{"compound": "Ba3IrN3", "space_group": "P63/m", "method": "r²SCAN", "sizes of spin moments (with spin-orbit coupling, Ir) [μB]": 0.17}
{"compound": "UP2O6F2", "space_group": "P-3m1", "method": "r2SCAN+rVV10 shifted to the HSE06 gap", "refractive index at long wavelengths": 1.63, "electronic permittivity": 2.66, "refractive index at 589 nm": 1.65, "birefringence at long wavelengths": 0.082, "birefringence at 589 nm": 0.090, "Abbe number": 55}
{"compound": "C15H11BrF3NO2S", "space_group": "P21", "method": "r2SCAN+rVV10 shifted to the HSE06 gap", "refractive index at long wavelengths": 1.72, "electronic permittivity": 2.97, "refractive index at 589 nm": 1.76, "birefringence at long wavelengths": 0.159, "birefringence at 589 nm": 0.180, "Abbe number": 27}
{"compound": "Br6 K1 Li1 Os1", "space_group": "P-31c", "method": "r2SCAN+rVV10", "site moments (Os) [μB]": 1.26, "site moments (Br) [μB]": 0.05}
{"compound": "KSc(CO3)2", "space_group": "R-3", "method": "r²SCAN", "field gradient Vzz (K) [×10²¹ V/m²]": -0.92, "field gradient's asymmetry (K)": 0.00, "quadrupole coupling size (K) [MHz]": 1.34, "highest NQR line (K) [MHz]": 0.668, "field gradient Vzz (Sc) [×10²¹ V/m²]": 0.85, "field gradient's asymmetry (Sc)": 0.00}
{"compound": "Sc1 Si3 V4", "space_group": "Amm2", "method": "r²SCAN", "log moment slope with log volume": 4.81, "hydrostatic bulk modulus [GPa]": 133}
{"compound": "C10H14N2O6S2", "space_group": "P21/c", "method": "r2SCAN+rVV10 shifted to the HSE06 gap", "refractive index at 589 nm (at 6° from c)": 1.66, "refractive index at 589 nm (nearly perpendicular to the bc plane)": 1.91, "refractive index at 589 nm (along b)": 1.96}
{"compound": "MnRhAs2", "space_group": "Pmc21", "method": "r²SCAN", "field gradient Vzz (Mn) [×10²¹ V/m²]": -2.22, "field gradient's asymmetry (Mn)": 0.26, "quadrupole coupling size (Mn) [MHz]": 17.7, "highest NQR line (Mn) [MHz]": 5.24, "field gradient Vzz (Rh) [×10²¹ V/m²]": -1.60, "field gradient's asymmetry (Rh)": 0.99}
{"compound": "Bi1 Cr2 O8 Sb1", "space_group": "Cmmm", "method": "r2SCAN+U", "Curie Weiss temperature [K]": -27}
{"compound": "SrAg4Al4", "space_group": "I4/m", "method": "r²SCAN", "elastic constant (C11) [GPa]": 98.3, "elastic constant (C12) [GPa]": 83.7, "elastic constant (C13) [GPa]": 28.7, "elastic constant (C33) [GPa]": 170, "elastic constant (C44) [GPa]": 29.7, "elastic constant (C66) [GPa]": 61.9}
{"compound": "C12H26Cl2N6O12Pd", "space_group": "P-1", "method": "r2SCAN+rVV10", "volume [Å³/atom]": 9}
{"compound": "CaAsP", "space_group": "Pm", "method": "r²SCAN", "elastic constant (C11) [GPa]": 93.4, "elastic constant (C12) [GPa]": 38.3, "elastic constant (C13) [GPa]": 28.7, "elastic constant (C22) [GPa]": 137, "elastic constant (C23) [GPa]": 33.6, "elastic constant (C33) [GPa]": 83.1}
{"compound": "B6 Ge3 O17 Rb4", "space_group": "Cc", "method": "r²SCAN", "electrons per atom (filled shells, B 2p)": 1.1, "band centre from the valence band top (filled shells, B 2p) [eV]": -5.04, "electrons per atom (filled shells, O 2p)": 5.0, "band centre from the valence band top (filled shells, O 2p) [eV]": -2.84}
{"compound": "La2Rh4GaSb3", "space_group": "P-4m2", "method": "r²SCAN", "bulk modulus [GPa]": 125}
{"compound": "Ca2Au4ZnSi3", "space_group": "P-4m2", "method": "r²SCAN", "interband ε2 (0.5 eV)": 59, "interband ε2 (0.75 eV)": 33, "interband ε2 (1 eV)": 19, "interband ε2 (1.25 eV)": 16, "interband ε2 (1.5 eV)": 15, "interband ε2 (2 eV)": 14}
{"compound": "BaSrLaWO6", "space_group": "P-1", "method": "r2SCAN+U", "energy of formation [eV/atom]": -3.0}
{"compound": "As1 Dy1 Te1", "space_group": "Pnma", "method": "r²SCAN", "mean Bader basin volume (Dy) [Å³]": 16.7, "mean Bader basin volume (As) [Å³]": 24.4, "mean Bader basin volume (Te) [Å³]": 34.5}
{"compound": "Ag2 In1 Mn1 Se4", "space_group": "I-4", "method": "r2SCAN+rVV10", "log moment slope with log volume": 0.51, "hydrostatic bulk modulus [GPa]": 55.3}
{"compound": "Cu1 Gd3 S7 Sn1", "space_group": "P63", "method": "r²SCAN", "mean spins with what they induce (Gd) [μB]": 7}
{"compound": "Ti4NbSiSb2", "space_group": "I4/mcm", "method": "r²SCAN", "electrons per atom (filled shells, Sb 5s)": 1.5, "band centre from the Fermi level (filled shells, Sb 5s) [eV]": -10.57, "electrons per atom (filled shells, Sb 5p)": 3.6, "band centre from the Fermi level (filled shells, Sb 5p) [eV]": -4.01}
{"compound": "Ag6 F12 Ni1", "space_group": "R-3", "method": "r2SCAN+U", "mean Bader charge (Ag) [e]": 1.12, "mean Bader charge (Ni) [e]": 1.55, "mean Bader charge (F) [e]": -0.69}
{"compound": "Cu1 Rh2 Sb1", "space_group": "Fm-3m", "system": "antimony-121 Mössbauer spectra", "method": "r²SCAN", "isomer shift against InSb (Sb) [mm/s]": 3.39, "quadrupole coupling (Sb) [mm/s]": 0.00}
{"compound": "Al8 Ga2 Pd1", "space_group": "C2/m", "method": "r²SCAN", "nearest neighbours (Pd–Al) [Å]": 2.70, "nearest neighbours (Al–Al) [Å]": 2.75, "nearest neighbours (Ga–Al) [Å]": 2.75}
{"compound": "MgTi4Rh5", "space_group": "P4/mmm", "method": "r²SCAN", "energy of formation [eV/atom]": -0.8}
{"compound": "Bi1 O8 Sc1 V2", "space_group": "P-3m1", "method": "r2SCAN shifted to the HSE06 gap", "refractive index at 589 nm (across c)": 2.15, "refractive index at 589 nm (along c)": 2.23}
{"compound": "TiCoIrSn", "space_group": "F-43m", "method": "r²SCAN", "bulk over shear modulus": 2.73, "longitudinal sound speed [km/s]": 5.05, "transverse sound speed [km/s]": 2.50, "mean sound speed [km/s]": 2.81, "Debye temperature [K]": 338, "minimum lattice thermal conductivity [W/(m K)]": 0.91}
{"compound": "Ge1 Se4 Sn1 Sr2", "space_group": "P2/m", "method": "r2SCAN+rVV10", "bulk over shear modulus": 1.70, "longitudinal sound speed [km/s]": 4.27, "transverse sound speed [km/s]": 2.45, "mean sound speed [km/s]": 2.72, "Debye temperature [K]": 267, "minimum lattice thermal conductivity [W/(m K)]": 0.56}
{"compound": "Zn2MnNbO6", "space_group": "P1", "method": "HSE06", "sizes of the largest moments within atomic spheres (Mn) [μB]": 3.31}
{"compound": "H1 I1 Na2 O4", "space_group": "Pmn21", "method": "r²SCAN", "electron mass (along a) [m_e]": 0.90, "electron mass (along c) [m_e]": 1.8, "electron mass (along b) [m_e]": 3.7}
{"compound": "Ga1 Pt2 Ti1", "space_group": "Pmmn", "method": "r²SCAN", "plasma frequency [eV]": 3.75, "rms Fermi velocity [×10⁵ m/s]": 3.58, "resistivity times mean free path [×10⁻¹⁶ Ω m²]": 13.8, "lowest plasma frequency [eV]": 3.20, "highest plasma frequency [eV]": 4.28, "resistivity times mean free path along best axis [×10⁻¹⁶ Ω m²]": 11.8}
{"compound": "C8H4B2S6", "space_group": "P21/c", "method": "r2SCAN+rVV10 shifted to the HSE06 gap", "refractive index at 589 nm (along b)": 1.82, "refractive index at 589 nm (at 17° from c)": 2.12, "refractive index at 589 nm (at 16° from a)": 2.58}
{"compound": "Ga1 Ir4 La2 Sb3", "space_group": "P-4m2", "method": "r²SCAN", "states at the Fermi level per eV per atom of its element (Sb 5p)": 0.26}